Computed values

r2SCAN+rVV10 gives Bi3InS6 (P21/m) a net spin moment of 0.00 Bohr magnetons per atom. r2SCAN predicts that Cu2BeGeSe4 (I-42m) has a net spin moment of 0.00 Bohr magnetons per atom. r2SCAN+rVV10 gives B1 rubidium iodide a net spin moment of 0.00 Bohr magnetons per atom. r2SCAN+rVV10 gives YTiP (P4/nmm, No. 129) a net spin moment of 0.18 Bohr magnetons per atom. r2SCAN+U gives MgCrO4 (Cmcm) a net spin moment of 0.00 Bohr magnetons per atom. r2SCAN predicts that Cs2Sr3Cl8 (C2/m, No. 12) has a net spin moment of 0.00 Bohr magnetons per atom. r2SCAN predicts that NaSr7Rh8Te8O48 (C2) (remark: the magnetic order is undecided) has a net spin moment of 0.12 Bohr magnetons per atom. r2SCAN+rVV10 predicts that Sb8Se3S9 (P-1, No. 2) has a net spin moment of 0.00 Bohr magnetons per atom. r2SCAN gives Sc2GeS (I41/amd, No. 141) a net spin moment of 0.00 Bohr magnetons per atom. r2SCAN predicts that YRuSi2 (P21/m, No. 11) has a net spin moment of 0.00 Bohr magnetons per atom. r2SCAN gives Ca3MoO6 (R-3, No. 148) a net spin moment of 0.00 Bohr magnetons per atom. r2SCAN+rVV10 gives NaGaGeS4 (I-4, No. 82) a net spin moment of 0.00 Bohr magnetons per atom. r2SCAN+rVV10 gives Y3PtO (Cmcm, No. 63) (remark: the magnetic order is undecided) a net spin moment of 0.00 Bohr magnetons per atom. r2SCAN gives KAg7Rh8S16 (Cm, No. 8) a net spin moment of 0.00 Bohr magnetons per atom. r2SCAN+rVV10 predicts that PrAuSb2 (P4/nmm, No. 129) (remark: 4f moments left out) has a net spin moment of 0.00 Bohr magnetons per atom. r2SCAN+rVV10 gives Hf4ZnGa10Al (P4mm, No. 99) a net spin moment of 0.00 Bohr magnetons per atom. r2SCAN+rVV10 gives Ag7CoSb8S8 (P1, No. 1) a net spin moment of 0.00 Bohr magnetons per atom. r2SCAN gives Cu2AlSe3 (Cc) a net spin moment of 0.00 Bohr magnetons per atom. PBEsol gives La3Sb2Te (Immm, No. 71) a net spin moment of 0.00 Bohr magnetons per atom. r2SCAN gives KNb3S6 (P-6m2) (remark: the magnetic order is undecided) a net spin moment of 0.09 Bohr magnetons per atom. r2SCAN+rVV10 predicts that Hf2OsIr (Fm-3m) has a net spin moment of 0.13 Bohr magnetons per atom. r2SCAN predicts that Ti3PdO (Cmcm, No. 63) has a net spin moment of 0.00 Bohr magnetons per atom. r2SCAN predicts that ScZr4N (C2/c, No. 15) has a net spin moment of 0.00 Bohr magnetons per atom. PBEsol predicts that Sc2AsSe (R-3m, No. 166) has a net spin moment of 0.00 Bohr magnetons per atom. HSE06 gives olivine-type Ca2GeS4 a net spin moment of 0.00 Bohr magnetons per atom. r2SCAN predicts that Mg32MnPt16Sn15 (Fmm2, No. 42) (remark: the magnetic order is undecided) has a net spin moment of 0.07 Bohr magnetons per atom. r2SCAN+rVV10 gives Y4BCl5 (C2/m, No. 12) a net spin moment of 0.00 Bohr magnetons per atom. r2SCAN predicts that NdNi4Al (Cmmm, No. 65) (remark: 4f moments left out) has a net spin moment of 0.00 Bohr magnetons per atom. HSE06 predicts that Ag2HgSnSeS3 (Cm, No. 8) has a net spin moment of 0.00 Bohr magnetons per atom. r2SCAN gives YInN2 (Pmma, No. 51) a net spin moment of 0.00 Bohr magnetons per atom. r2SCAN gives Zr2TcFe3 (P63/mmc, No. 194) a net spin moment of 0.00 Bohr magnetons per atom. r2SCAN predicts that CuGeAsS (Pmn21, No. 31) has a net spin moment of 0.00 Bohr magnetons per atom.